compound, case, functional, remark, result
Hf on Si's site near the interface of HfO2 on Si(001), "2.7 Å into the Si from interface 2, the lower (001) face of Si against HfO2, at a site bonded to 4 Si", hybrid DFT (HSE06), one site in one model; one charge is only metastable; not converged with the cell's size; includes rebonding, vertical trap level ET − EV(Si) for charge -1 → 0 1.15 eV; relaxation energy after the vertical transition from charge -1 to 0 0.19 eV; configuration coordinate displacement ΔQ for the 0/-1 transition 12.6 amu^½ Å
interstitial Si near the interface of SiO2 on Si(001) (model 3), "in a-SiO2, 4.2 Å from interface 1, nearest neighbours 4 O (q = +2) and 3 O + 1 Si (q = 0)", hybrid DFT (HSE06), one site in one model; the defect moves or rebonds away from this site; this method missed its lab check; includes rebonding, vertical trap level ET − EV(Si) for charge +1 → 0 1.27 eV; relaxation energy after the vertical transition from charge +1 to 0 1.19 eV; configuration coordinate displacement ΔQ for the +1/0 transition 10.8 amu^½ Å